Calculated properties

Formula  Symmetry  Method  Result
K3Cu2VCl9  P-3m1, no. 164  r2SCAN+U  energy of formation -1.52 eV per atom
Sr2LaNi4Ga2  C2/m, no. 12  r²SCAN  elastic constant (C46) 9.8 GPa
NpSeBr  Pmmn, no. 59  r2SCAN+rVV10 shifted to the HSE06 gap  refractive index at long wavelengths 2.29; electronic permittivity 5.26; refractive index at 589 nm 2.50; birefringence at long wavelengths 0.246; birefringence at 589 nm 0.384; onset of direct absorption at 1 per μm 2.41 eV
La3Si  Cmcm, no. 63  r²SCAN  plasma frequency 1.55 eV; rms Fermi velocity 2.14 ×10⁵ m/s; resistivity times mean free path 46.7 ×10⁻¹⁶ Ω m²; lowest plasma frequency 1.17 eV; highest plasma frequency 1.89 eV; resistivity times mean free path along best axis 32.0 ×10⁻¹⁶ Ω m²
La2YNi2B2N3  I4/mmm, no. 139  r²SCAN  permittivity at 633 nm (ε1) 5.7; permittivity at 633 nm (ε2) 6.4
GdRuGe  Pnma, no. 62  r²SCAN  mean Bader basin volume (Gd) 17.3 Å³; mean Bader basin volume (Ru) 20.9 Å³; mean Bader basin volume (Ge) 18.7 Å³
YAl2B28  P1, no. 1  r²SCAN  hole mass (at 7° from [1−11]) 1.0 m_e; hole mass (at 22° from the normal to the bc plane) 2.0 m_e; hole mass (at 21° from [011]) 4.2 m_e
C8H8Cl2O4S  P-1, no. 2  r2SCAN+rVV10  elastic constant (C11) 20.7 GPa; elastic constant (C12) 7.9 GPa; elastic constant (C13) 6.3 GPa; elastic constant (C22) 31.5 GPa; elastic constant (C23) 10.2 GPa; elastic constant (C33) 24.0 GPa
Rb2CuAuS2  C2/m, no. 12  r2SCAN+rVV10 shifted to the HSE06 gap  computed onset above band gap 0.03 eV; onset of direct absorption at 10 per μm 2.45 eV; direct absorption at 589 nm 0.00 per μm; efficiency of an ideal solar cell 0.5 μm thick by direct absorption 15.5 %
Mg2AuInSe4  I-42m, no. 121  r2SCAN+rVV10 shifted to the HSE06 gap  computed onset above band gap 0.04 eV; onset of direct absorption at 10 per μm 2.75 eV; direct absorption at 589 nm 5.0 per μm; efficiency of an ideal solar cell 0.5 μm thick by direct absorption 28.7 %
DyTl3  Pm-3m  r²SCAN  mean Bader basin volume (Dy) 19.2 Å³; mean Bader basin volume (Tl) 28.6 Å³
YPtGa4  P-1, no. 2  r²SCAN  states at the Fermi level per eV per atom of its element (Y 4d) 0.44; states at the Fermi level per eV per atom of its element (Pt 5d) 0.19; states at the Fermi level per eV per atom of its element (Ga 4s) 0.041; states at the Fermi level per eV per atom of its element (Ga 4p) 0.17